Computed values

At the GGA-PBEsol level, tetragonal FeCo<sub>2</sub>Ni<sub>2</sub> [#107] shows an elastic constant C13 of 180.5 GPa, an elastic constant C33 of 321.6 GPa, an elastic constant C44 of 147.5 GPa, a largest spin moment on one atom of 2.514 μB, a Poisson's ratio (Hill average) of 0.295 and a longitudinal speed of sound in a polycrystal of 6.284 km/s.

According to GGA-PBEsol, tetragonal Fe<sub>8</sub>Co [#139] has an elastic constant C13 of 160.5 GPa, an elastic constant C33 of 312.0 GPa, an elastic constant C44 of 121.6 GPa, a largest spin moment on one atom of 2.405 μB, a Poisson's ratio (Hill average) of 0.293 and a longitudinal speed of sound in a polycrystal of 6.350 km/s.

At the GGA-PBEsol level, rhombohedral Ba<sub>2</sub>PdSe [#166] shows an elastic constant C13 of 26.56 GPa, an elastic constant C33 of 54.45 GPa, an elastic constant C44 of 23.83 GPa, a Poisson's ratio (Hill average) of 0.283, a longitudinal speed of sound in a polycrystal of 3.237 km/s and a transverse speed of sound in a polycrystal of 1.781 km/s.

At the GGA-PBEsol level, Ca3MnGa3Ge2 [P-62m] shows an elastic constant C13 of 39.55 GPa, an elastic constant C33 of 119.5 GPa, an elastic constant C44 of 58.83 GPa, a largest spin moment on one atom of 3.258 μB, a Poisson's ratio (Hill average) of 0.203 and a longitudinal speed of sound in a polycrystal of 4.992 km/s.

At the LDA level, trigonal Sn<sub>3</sub>S<sub>4</sub>Se<sub>2</sub> [#156] shows an elastic constant C13 of 18.43 GPa, an elastic constant C33 of 30.82 GPa, an elastic constant C44 of 11.31 GPa and a Poisson's ratio (Hill average) of 0.255.

At the r²SCAN level, tetragonal Ni<sub>2</sub>AuZn [#123] shows an elastic constant C13 of 155.2 GPa, an elastic constant C33 of 226.0 GPa, an elastic constant C44 of 105.0 GPa, a largest spin moment on one atom of 0.396 μB, a Poisson's ratio (Hill average) of 0.331 and a longitudinal speed of sound in a polycrystal of 4.673 km/s.

According to GGA-PBEsol, Co2Pt3Cu [P4/mmm] has an elastic constant C13 of 190.1 GPa, an elastic constant C33 of 317.6 GPa, an elastic constant C44 of 130.3 GPa, a largest spin moment on one atom of 1.919 μB, a Poisson's ratio (Hill average) of 0.306 and a longitudinal speed of sound in a polycrystal of 4.880 km/s.

According to GGA-PBEsol, tetragonal Mg<sub>5</sub>S<sub>4</sub>Se [#139] has an elastic constant C13 of 39.61 GPa, an elastic constant C33 of 147.7 GPa, an elastic constant C44 of 51.45 GPa, a Poisson's ratio (Hill average) of 0.218, a longitudinal speed of sound in a polycrystal of 6.912 km/s and a transverse speed of sound in a polycrystal of 4.150 km/s.

According to r²SCAN, tetragonal Pd<sub>4</sub>Ni<sub>4</sub>Pt [#139] has an elastic constant C13 of 166.7 GPa, an elastic constant C33 of 239.1 GPa, an elastic constant C44 of 49.52 GPa, a largest spin moment on one atom of 0.989 μB, an energy of mixing from Pd4Ni5 and Pd4Pt5 in the I4/mmm structure of -9.995 meV/atom and a Poisson's ratio (Hill average) of 0.393.

At the GGA-PBEsol level, tetragonal Zr<sub>3</sub>Fe<sub>2</sub>Rh [#123] shows an elastic constant C13 of 125.2 GPa, an elastic constant C33 of 255.1 GPa, an elastic constant C44 of 41.06 GPa, a largest spin moment on one atom of 0.782 μB, a Poisson's ratio (Hill average) of 0.359 and a longitudinal speed of sound in a polycrystal of 5.290 km/s.

At the LDA level, Sr2SbBr [I41/amd] shows an elastic constant C13 of 10.44 GPa, an elastic constant C33 of 56.89 GPa, an elastic constant C44 of 12.37 GPa, a Poisson's ratio (Hill average) of 0.253, a longitudinal speed of sound in a polycrystal of 3.560 km/s and a transverse speed of sound in a polycrystal of 2.047 km/s.

At the GGA-PBEsol level, trigonal Cd<sub>6</sub>S<sub>2</sub>Se<sub>3</sub>Te [#157] shows an elastic constant C13 of 38.04 GPa, an elastic constant C33 of 84.28 GPa, an elastic constant C44 of 13.25 GPa, a Poisson's ratio (Hill average) of 0.367, a longitudinal speed of sound in a polycrystal of 3.653 km/s and a transverse speed of sound in a polycrystal of 1.676 km/s.

At the GGA-PBEsol level, Ca8AuBi5 [I-4] shows an elastic constant C13 of 18.91 GPa, an elastic constant C33 of 72.70 GPa, an elastic constant C44 of 12.50 GPa and a Poisson's ratio (Hill average) of 0.287.

At the GGA-PBEsol level, tetragonal ZrTiSn [#139] shows an elastic constant C13 of 86.02 GPa, an elastic constant C33 of 215.8 GPa, an elastic constant C44 of 59.90 GPa and a Poisson's ratio (Hill average) of 0.321.

According to GGA-PBEsol, CoPt5 [P-62m] has an elastic constant C13 of 207.9 GPa, an elastic constant C33 of 383.2 GPa, an elastic constant C44 of 48.55 GPa, a largest spin moment on one atom of 2.130 μB, a Poisson's ratio (Hill average) of 0.374 and a longitudinal speed of sound in a polycrystal of 4.317 km/s.

At the GGA-PBEsol level, tetragonal TiZr<sub>2</sub>Ga<sub>2</sub> [#127] shows an elastic constant C13 of 90.79 GPa, an elastic constant C33 of 172.9 GPa, an elastic constant C44 of 106.6 GPa, a highest zone-centre vibration of the computed cell of 271.1 cm⁻¹, a largest spin moment on one atom of 0.637 μB and a Poisson's ratio (Hill average) of 0.240.

According to GGA-PBEsol, tetragonal La<sub>2</sub>AsSe [#123] has an elastic constant C13 of 20.29 GPa, an elastic constant C33 of 190.8 GPa, an elastic constant C44 of 25.04 GPa, a Poisson's ratio (Hill average) of 0.267, a longitudinal speed of sound in a polycrystal of 4.516 km/s and a transverse speed of sound in a polycrystal of 2.546 km/s.

At the GGA-PBEsol level, Sr2Ca2Bi2S [I4/mmm] shows an elastic constant C13 of 13.42 GPa, an elastic constant C33 of 85.49 GPa, an elastic constant C44 of 18.11 GPa, a Poisson's ratio (Hill average) of 0.228, a longitudinal speed of sound in a polycrystal of 3.749 km/s and a transverse speed of sound in a polycrystal of 2.225 km/s.

At the GGA-PBEsol level, rhombohedral SrIrCuZn [#160] shows an elastic constant C13 of 18.89 GPa, an elastic constant C33 of 104.8 GPa, an elastic constant C44 of 13.17 GPa, a Poisson's ratio (Hill average) of 0.316, a longitudinal speed of sound in a polycrystal of 3.700 km/s and a transverse speed of sound in a polycrystal of 1.921 km/s.

According to GGA-PBEsol, tetragonal Ga<sub>2</sub>GeSe [#122] has an elastic constant C13 of 41.57 GPa, an elastic constant C33 of 88.98 GPa, an elastic constant C44 of 40.67 GPa, a Poisson's ratio (Hill average) of 0.264, a longitudinal speed of sound in a polycrystal of 4.424 km/s and a transverse speed of sound in a polycrystal of 2.506 km/s.

According to GGA-PBEsol, tetragonal WIr<sub>2</sub>Al [#123] has an elastic constant C13 of 207.3 GPa, an elastic constant C33 of 424.0 GPa, an elastic constant C44 of 204.5 GPa, a Poisson's ratio (Hill average) of 0.253, a longitudinal speed of sound in a polycrystal of 5.498 km/s and a transverse speed of sound in a polycrystal of 3.160 km/s.

At the GGA-PBEsol level, tetragonal Fr<sub>4</sub>HfTe<sub>4</sub> [#121] shows an elastic constant C13 of 6.87 GPa, an elastic constant C33 of 29.33 GPa, an elastic constant C44 of 2.14 GPa, a Poisson's ratio (Hill average) of 0.346, a longitudinal speed of sound in a polycrystal of 1.794 km/s and a transverse speed of sound in a polycrystal of 0.870 km/s.

At the GGA-PBEsol level, ScZn2 [P6/mmm] shows an elastic constant C13 of 52.52 GPa, an elastic constant C33 of 111.3 GPa, an elastic constant C44 of 53.26 GPa, a Poisson's ratio (Hill average) of 0.231, a longitudinal speed of sound in a polycrystal of 5.289 km/s and a transverse speed of sound in a polycrystal of 3.130 km/s.

According to rVV10, rhombohedral Mo<sub>2</sub>S<sub>2</sub>SeTe [#160] has an elastic constant C13 of 17.99 GPa, an elastic constant C33 of 54.66 GPa, an elastic constant C44 of 14.05 GPa and a Poisson's ratio (Hill average) of 0.252.

According to GGA-PBEsol, tetragonal Au<sub>2</sub>AgZn [#123] has an elastic constant C13 of 141.1 GPa, an elastic constant C33 of 151.9 GPa, an elastic constant C44 of 59.28 GPa, a Poisson's ratio (Hill average) of 0.419, a longitudinal speed of sound in a polycrystal of 3.467 km/s and a transverse speed of sound in a polycrystal of 1.296 km/s.

According to GGA-PBEsol, tetragonal Sr<sub>2</sub>MnRh<sub>4</sub>Sb<sub>3</sub> [#115] (remark: not the ground state) has an elastic constant C13 of 98.44 GPa, an elastic constant C33 of 160.9 GPa, an elastic constant C44 of 44.72 GPa, a largest spin moment on one atom of 3.788 μB and a Poisson's ratio (Hill average) of 0.350.

According to GGA-PBEsol, hexagonal Sc<sub>2</sub>TiZn<sub>6</sub> [#191] has an elastic constant C13 of 53.50 GPa, an elastic constant C33 of 135.9 GPa, an elastic constant C44 of 59.00 GPa, a largest spin moment on one atom of 0.296 μB, a Poisson's ratio (Hill average) of 0.223 and a longitudinal speed of sound in a polycrystal of 5.460 km/s.

According to GGA-PBEsol, tetragonal Fe<sub>4</sub>Pt<sub>5</sub>Ni<sub>4</sub> [#87] has an elastic constant C13 of 190.3 GPa, an elastic constant C33 of 288.5 GPa, an elastic constant C44 of 119.0 GPa, a largest spin moment on one atom of 2.899 μB, a Poisson's ratio (Hill average) of 0.334 and a longitudinal speed of sound in a polycrystal of 4.843 km/s.

According to GGA-PBEsol, tetragonal MgPdGa [#107] has an elastic constant C13 of 69.26 GPa, an elastic constant C33 of 107.8 GPa, an elastic constant C44 of 71.20 GPa and a Poisson's ratio (Hill average) of 0.306.

According to rVV10, YInSe3 [P3m1] has an elastic constant C13 of 22.92 GPa, an elastic constant C33 of 46.64 GPa, an elastic constant C44 of 12.56 GPa and a Poisson's ratio (Hill average) of 0.311.

At the GGA-PBEsol level, tetragonal VRu<sub>3</sub>Si<sub>2</sub> [#123] shows an elastic constant C13 of 196.9 GPa, an elastic constant C33 of 427.8 GPa, an elastic constant C44 of 111.7 GPa, a Poisson's ratio (Hill average) of 0.304, a longitudinal speed of sound in a polycrystal of 6.999 km/s and a transverse speed of sound in a polycrystal of 3.714 km/s.

At the GGA-PBEsol level, NbCo2Ni [R-3m] shows an elastic constant C13 of 148.2 GPa, an elastic constant C33 of 441.9 GPa, an elastic constant C44 of 108.8 GPa, a largest spin moment on one atom of 0.220 μB, a Poisson's ratio (Hill average) of 0.288 and a longitudinal speed of sound in a polycrystal of 6.511 km/s.